Computed values

C/O co-substituted wurtzite-type Al0.75Sc0.25N with anion fractions x_C = 2.08% and x_O = 2.08%, σ = 0, single SQS configuration, Al36Sc12CN46O
functional: HSE06 on r²SCAN+rVV10 geometries
remark: this method missed its lab check
calculated electronic band gap (counting any defect levels): 3.88 eV

(001) surface of monoclinic HfO2, bare and reconstructed, one impact of a neutral 25 eV Ar atom, 0° incidence, aim 0.1 Å from the highest Hf atom, line of flight 1.72 Å from O at 0 Å and 0.10 Å from Hf at −0.9 Å relative to the top, T_slab = 0 K, at F_max on the projectile
functional: r²SCAN+rVV10 on r²SCAN geometries
remark: not checked against measurements; one trajectory, not a mean
potential energy with respect to the substrate at rest and the projectile at infinite separation: 20.13 eV

Au_Ni in a-Ni60Nb40, site-averaged
functional: r2SCAN
remark: not checked against measurements; a learned potential made the glass; only 2 sites gave a value
substitution energy relative to bulk Au and bulk Ni: 0.67 eV

the reaction H2* + F* → HF* + H* on Ru/Si-terminated CsCl-type RuSi(110) precovered with 15.4 F per nm², 0.97 nm² cell
functional: rev-vdW-DF2
remark: not checked against measurements; the surface itself rearranges; the layer rearranges into a lower form than its reference; an adsorbed state may be short-lived; the layer has a lower arrangement that the search missed; the search may have missed a lower arrangement of the layer; may include a further rebuilding of the surface; the layer is metastable
reaction energy with each species adsorbed separately: -0.70 eV

intermediate of the gas-phase silylation Pt(CH3)2(cod) + SiH2Cl2 → Pt(SiHCl2)(CH3)(cod) + CH4, singlet, whose only reacting bonds are the old Pt-C and the new Pt-Si; cod: 1,5-cyclooctadiene
functional: PBE0-D3(BJ)//ωB97X-D3(BJ)
remark: not checked against measurements
H(298 K) − ΣH(free reactants, 298 K): -22.2 kJ/mol

Os (P6_3/mmc, no. 194), free-standing (0001) slab, 1.08 nm thick,, thickness: 5 atomic layers, top-side adsorbate: ordered N at 7.7 atoms/nm², temperature: 300 K, transport direction: [11-20]
functional: RPBE on rescaled r²SCAN geometries
remark: not checked against measurements
width-normalized ballistic conductance at ΔEF = -0.2 eV: 13.7 G₀/nm
width-normalized ballistic conductance at ΔEF = -0.1 eV: 14.5 G₀/nm
width-normalized ballistic conductance at ΔEF = +0.1 eV: 15.1 G₀/nm
width-normalized ballistic conductance at ΔEF = +0.2 eV: 15.1 G₀/nm

N at a subsurface interstitial site of Si-terminated TaSi2(10-12), N coverage 4.9 atoms/nm² (5 per cell), most weakly bound atom at its most stable site 2.15–4.3 Å below the surface, the rest staying adsorbed
functional: rev-vdW-DF2
N height above the topmost atoms of the clean surface: -2.67 Å
nearest-neighbor N–Si distance: 1.73 Å
nearest-neighbor N–Ta distance: 2.06 Å
distance between N and its nearest N neighbour in the adsorbed layer: 3.16 Å
Bader net atomic charge Q(N): -2.10 e

Ge, Al(Ge)–F(i) center, at the measured lattice, charge -2, C3v symmetry, local vibrational mode: the highest of 2, mainly a stretch of Al-F
functional: HSE06
harmonic wavenumber for a supercell of 64 lattice sites with single-k-point sampling: 523 1/cm